Computed values

We ran DFT (r2SCAN) on a Ga atom (bonded to 4 O; 2.66 Å from the defect) at an O vacancy holding two H (charge +2; as one H on metal and a hydroxyl; the missing O was bonded to 1 In, 1 Ga and 1 Zn; nearest metals Ga at 2.1 Å, Zn at 2.2 Å, In at 2.7 Å, Ga at 2.8 Å and Zn at 3.1 Å) in amorphous oxide with a metal composition of In:Ga:Zn = 1:4:1 (remark: such values missed their lab check; a learned potential made the glass) and found that its ⁷¹Ga quadrupolar coupling constant C_Q is 26.7 MHz and its EFG asymmetry parameter η is 0.10.
We ran DFT (r2SCAN) on a Ga atom (bonded to 5 O; 1.99 Å from the defect) at an O vacancy (charge +2; the missing O was bonded to 3 Ga; nearest metals Ga at 1.9 Å, Ga at 1.9 Å, Ga at 2.0 Å, Ga at 3.5 Å and Ga at 3.6 Å) in amorphous In-Ga oxide (In:Ga = 1:5) (remark: such values missed their lab check; a learned potential made the glass) and found that its ⁷¹Ga quadrupolar coupling constant C_Q is 18.0 MHz and its EFG asymmetry parameter η is 0.29.
When a Ga atom (bonded to 4 O; to 5 O without the defect; 2.25 Å from the defect) at an O vacancy (charge 0; the missing O was bonded to 3 Ga; nearest metals Ga at 1.4 Å, Ga at 1.8 Å, Ga at 2.2 Å, Ga at 2.8 Å and Ga at 3.0 Å) in amorphous Ga2O3 is calculated with HSE06 on r2SCAN geometries (remark: such values missed their lab check; a learned potential made the glass), the ⁷¹Ga quadrupolar coupling constant C_Q is 26.7 MHz.
When a Ga atom (bonded to 5 O at 1.85 to 2.18 Å) in non-crystalline In-Ga oxide of metal composition In:Ga = 1:2 (sample 8, generated by quenching, no defect introduced) is calculated with LAK on r2SCAN geometries (remark: such values missed their lab check; a learned potential made the glass), the ⁷¹Ga quadrupolar coupling constant C_Q is 24.6 MHz.
We ran DFT (r2SCAN) on a Ga atom (bonded to 4 O; 3.30 Å from the defect) at an O vacancy with one H 3.0 Å away (charge -1; as H on metal; the missing O was bonded to 2 Ga and 1 Zn; the metals nearest to the vacant site are Zn at 1.8 Å, In at 2.0 Å, In at 2.5 Å, Ga at 3.3 Å and Ga at 3.5 Å) in amorphous In-Ga-Zn oxide (In:Ga:Zn = 2:3:1) (remark: such values missed their lab check; a learned potential made the glass; metals trap two of the electrons, and in HSE06 such forms are almost never as stable as charge +1; includes a lasting rearrangement of the glass) and found that its ⁷¹Ga quadrupolar coupling constant C_Q is 20.2 MHz and its EFG asymmetry parameter η is 0.44.
When a Ga atom (bonded to 5 O at 1.82 to 2.25 Å) in amorphous oxide with a metal composition of In:Ga:Zn = 5:1:3 (sample 6, generated by quenching, no defect introduced) is calculated with r2SCAN with semicore states (remark: such values missed their lab check; a learned potential made the glass; the sign means little, as η is near 1), the ⁷¹Ga quadrupolar coupling constant C_Q is -20.4 MHz.
When a Ga atom (bonded to 4 O; 2.39 Å from the defect) at interstitial H (charge -1; as a hydroxyl; nearest metals Ga at 2.4 Å, Ga at 2.6 Å, Zn at 2.6 Å, Ga at 2.7 Å and Zn at 2.9 Å) in amorphous Ga-Zn oxide (Ga:Zn = 5:1) is calculated with LAK on r2SCAN geometries (remark: such values missed their lab check; a learned potential made the glass; metals trap two of the electrons; includes a lasting rearrangement of the glass), the ⁷¹Ga quadrupolar coupling constant C_Q is 14.4 MHz.
When a Ga atom (bonded to 4 O; 3.51 Å from the defect) at an O vacancy holding one H (charge +1; as H on metal; the missing O was bonded to 3 Ga; nearest metals Ga at 1.6 Å, Ga at 2.7 Å, Ga at 3.2 Å, Ga at 3.4 Å and Zn at 3.4 Å) in non-crystalline Ga-Zn oxide of metal composition Ga:Zn = 2:1 is calculated with DFT (r2SCAN) (remark: such values missed their lab check; a learned potential made the glass), the ⁷¹Ga quadrupolar coupling constant C_Q is -23.6 MHz and the EFG asymmetry parameter η is 0.25.
We ran LAK on r2SCAN geometries on a Ga atom (bonded to 4 O; 3.58 Å from the defect) at an O vacancy (charge 0; the missing O was bonded to 2 Ga and 1 Zn; nearest metals Ga at 1.5 Å, Ga at 1.6 Å, Zn at 2.3 Å, Zn at 3.3 Å and Ga at 3.6 Å) in non-crystalline Ga-Zn oxide of metal composition Ga:Zn = 1:1 (remark: such values missed their lab check; a learned potential made the glass) and found that its ⁷¹Ga quadrupolar coupling constant C_Q is 10.9 MHz.
We ran LAK on r2SCAN geometries on a Ga atom (bonded to 5 O at 1.88 to 2.10 Å) (the lower in coupling of 2 such) in amorphous oxide with a metal composition of In:Ga:Zn = 2:1:1 (sample 8, generated by quenching, no defect introduced) (remark: such values missed their lab check; a learned potential made the glass) and found that its ⁷¹Ga quadrupolar coupling constant C_Q is -18.7 MHz.
When a Ga atom (bonded to 4 O; 3.58 Å from the defect) at interstitial H (charge -1; as H on metal; nearest metals In at 1.8 Å, In at 1.9 Å, Ga at 2.9 Å, Ga at 3.0 Å and Ga at 3.1 Å) in amorphous oxide with a metal composition of In:Ga:Zn = 3:2:1 is calculated with HSE06 on r2SCAN geometries (remark: such values missed their lab check; a learned potential made the glass; usually not the lowest form at this charge; includes a lasting rearrangement of the glass; the sign means little, as η is near 1), the ⁷¹Ga quadrupolar coupling constant C_Q is -21.3 MHz.